SiO₂ (amorphous, surface OH: 4.1 nm⁻²), band of the O-H stretch of weakly hydrogen-bonded OH bonded to Si (one mode per cell) at the reacting site after the step O-H* + O-Ru(EtCp)* → (O)2Ru* + EtCpH (earlier: Ru(EtCp)(dmpd) binds at O-H and loses dmpd as Hdmpd; dmpd = 2,4-dimethylpentadienyl), 1.5 nm² supercell | r2SCAN+rVV10 (remark: not checked against measurements; one small patch, and a learned potential made the glass; the product may have lower forms) | infrared intensity (per cell, field normal to the surface) 57 km/mol